DFT results

crystal  system  theory  dipole moment [D]
gaseous TaBrI4  -  ωB97X-D3(BJ)  0.27
gaseous NbH3(HCOO)Cp  -  ωB97X-D3(BJ)  2.77
gaseous Ru(CH3S)Cp(CO)2  -  ωB97X-D3(BJ)  4.64
gaseous Sn(CH3)2(NH2)2  -  ωB97X-D3(BJ)  0.83
gaseous MoO2(cyclo[NSiH2NHSiH2])(acac)  acac: acetylacetonate  ωB97X-D3(BJ)  6.12
gaseous Sc(SiH2Cl)Cp2  -  ωB97X-D3(BJ)  2.18
gaseous Al(CH3)(PH2)Cl  -  ωB97X-D3(BJ)  2.00
gaseous Ti(N(CH3)2)3(OOH)  -  ωB97X-D3(BJ)  2.09